r2SCAN+rVV10 run on B13O6S9 (P3) finished: magnetic moment = 0.00 μB/atom
r²SCAN run on Ta4W (I4/m) finished: magnetic moment = 0.00 μB/atom
r²SCAN run on Mn2IrPd2Be (P4/mmm) finished: magnetic moment = 0.04 μB/atom
r2SCAN+U run on CoMnSc2O6 (P31m) (remark: the magnetic order is undecided) finished: magnetic moment = 0.20 μB/atom
PBEsol run on ZrCoPdIn (F-43m) finished: magnetic moment = 0.00 μB/atom
r2SCAN+rVV10 run on GeMoO5 (P-1) finished: magnetic moment = 0.00 μB/atom
r2SCANh run on Ca2Ga2O5 (Ima2) finished: magnetic moment = 0.00 μB/atom
r²SCAN run on Y4O5 (P-3m1) (remark: the magnetic order is undecided) finished: magnetic moment = 0.04 μB/atom
r2SCAN+U run on tetragonal spinel magnesium manganite finished: magnetic moment = 0.00 μB/atom [experiment: MgMn2O4 (phase not stated): saturation moment per atom = 0.029 μB (4.2 K, approximate)]
r2SCAN+rVV10 run on Sc3BSe6 (Pnma) finished: magnetic moment = 0.00 μB/atom
r²SCAN run on GaHf3N5 (Pm) finished: magnetic moment = 0.00 μB/atom
r2SCAN+rVV10 run on Sb4Te3Se3 (Cm) finished: magnetic moment = 0.00 μB/atom